| Formula | Symmetry | Case | Functional | Remark | Stretching force constant between Li and O (the 2 nearest O) [eV/Å²] | Stretching force constant between Li and O (the 3rd to 4th nearest O) [eV/Å²] | Stretching force constant between Li and O (the 5th to 6th nearest O) [eV/Å²] |
|---|---|---|---|---|---|---|---|
| bixbyite In2O3 | Ia-3 | Li_{In} defect, In position of site symmetry C2, defect charge -2 | r2SCAN meta-GGA | rough, as an atom is too loosely held to be harmonic | 0.4 | -0.9 | -0.9 |